First-principles data

- tetragonal intermetallic Ti3Bi (100) (I4/mcm), slab thickness = 10.7 Å: HSE (remark: doubtful: it includes the strain energy of another functional's geometry) surface energy 1.22 J/m2
- tetragonal GaIn2PSb2 (100) (I-4m2), slab thickness = 6.6 Å: mBEEF calculated band gap 0.32 eV
- orthorhombic AgIn2SbTe2 (010) (Cmc2_1), slab thickness = 11.8 Å: GGA-PBEsol electron affinity 4.07 eV
- rhombohedral AlC2O6Rb (R-3), Al-site Cd (CdAl), 1-in-4 replacement: r²SCAN net spin moment of the cell 1 μB, largest spin moment on one atom 0.061 μB
- monoclinic intermetallic Ag2CuIn4 (001) (C2/m), slab thickness = 10.5 Å: r²SCAN mean distance to the nearest neighbour 2.678 Å, distance between the film's outermost nuclei 8.680 Å, shortest distance between two atoms 2.662 Å
- orthorhombic CMo2NTi2 (010) (Imm2), slab thickness = 4.2 Å: GGA-PBEsol work function 3.85 eV
- cubic lithium barium platinum oxide (LiBa2PtO6) (Fm-3m), Pt-site Pd (PdPt), 1-in-4 replacement: r²SCAN lattice constant a 8.084 Å, change in volume per atom -0.219 %
- Ba2CaCdTi2Se8 (Pm): r²SCAN (remark: doubtful) mean electron mass 1.84 m_e
- trigonal calcium zinc oxide (CaZnO2) (P3_121): GGA-PBEsol lowest optical phonon at the zone centre (negative if imaginary) 31.24 cm⁻¹
- cubic intermetallic MgAg2Cu (110) (Fm-3m), slab thickness = 8.9 Å: GGA-PBEsol surface energy 1.13 J/m2
- rhombohedral Br4CoRh3Te4 (R3m): HISS mean electron mass 0.49 m_e
- hexagonal intermetallic Hf2Mn3Fe (10-10) (P6_3/mmc), slab thickness = 12.5 Å: r2SCAN+rVV10 net moment 1.68 μB/atom
- orthorhombic zirconium titanium niobium nitride (Zr2Ti3NbN6) (Pmm2), neutral Ti-site vacancy (VTi) (site 1 of 3), simulation box of 48 atoms: GGA-PBEsol density of states within about 0.4 eV of the Fermi level 0.388 states/eV per atom
- orthorhombic scandium indium zinc selenide (ScInZnSe3) (Cmcm), neutral In-site vacancy (VIn), 36-atom supercell, referenced to the pure elements: HSE (remark: doubtful: it includes the strain energy of another functional's geometry) defect formation energy 0.99 eV
- tetragonal intermetallic CrPd14Ag (P4/mmm), neutral Pd-site vacancy (VPd) (site 1 of 5), 32-atom supercell, referenced to the pure elements: SevenNet-0 (machine-learned potential) defect formation energy 1.08 eV
- Cu2SiTe4 (P-42m), Al substituting for Cu, 1 in 8: GGA-PBEsol substitution energy -1.04 eV
- monoclinic titanium iridium silicide (Ti2IrSi2) (C2/m): PET-OMAD-S (machine-learned potential) (remark: without LO-TO splitting) top optical phonon 509 cm-1
- orthorhombic AgGaSTe (I2_12_12_1): AM05 volume 25.7 Å³/atom
- rhombohedral intermetallic Mo6Cr7 (10-11) (R-3m), slab thickness = 12.3 Å: HISS density of states within about 0.2 eV of the Fermi level 0.589 states/eV per atom
- Y3CoTe (P21/m), (010) surface, 5.8 Å film: PBEsol+DMFT largest lasting moment of a d shell in the paramagnet 0.106 μB, largest instantaneous moment of a d shell 1.417 μB, mass enhancement of the quasiparticles 1.062
- YO (R-3m): SevenNet-0 (machine-learned potential) energy of formation -2.90 eV/atom
- orthorhombic B2CY (100) (Pbam), slab thickness = 13.4 Å: MS-B86bl work function 2.79 eV
- tetragonal hafnium telluride (HfTe4) (P4/mcc): PET-OMAD-S (machine-learned potential) energy of formation -0.55 eV/atom
- monoclinic ordered HfS1.5Se0.5 (Pm), two-dimensional (2D) nanosheet, 1-layer-thick film: GAM (remark: doubtful) ionization energy 5.97 eV
- strontium oxide (SrO2), slab model of the (100) surface, ca. 10 Å thick, outermost oxygen exchanged for sulfur: GGA-PBEsol electron affinity 3.37 eV
- YPd4Au3 (Pmma), Fe substituting for Pd (site 1 of 2), 1 in 16: r²SCAN density of states within about 0.4 eV of the Fermi level 0.356 states/eV per atom, spin polarisation near the Fermi level -14.50 %, net spin moment of the cell 3.38 μB, largest spin moment on one atom 3.304 μB
- rhombohedral GeSb2Te4 (R3m), Sb-site Cd (CdSb) (site 1 of 2), 1-in-8 replacement: HSE (remark: doubtful: it includes the strain energy of another functional's geometry) substitution energy -0.57 eV
- monoclinic barium gallium tantalum oxide (BaGaTaO5) (C2/c): HSE volume 14.5 Å³/atom
- orthorhombic intermetallic Cu4In3Bi (Pmm2): LDA (remark: doubtful: it includes the strain energy of another functional's geometry) energy of formation 0.05 eV/atom
- cubic strontium boride (SrB6) (Pm-3m): GGA-PBEsol volume 10.4 Å³/atom
- rhombohedral intermetallic AgCu3Al3 (11-20) (R3m), slab thickness = 6.9 Å: HSE work function 4.14 eV
- Ir2PdGa3 (P4/mmm), (110) surface, 6.2 Å film: GGA-PBEsol density of states within about 0.2 eV of the Fermi level 0.564 states/eV per atom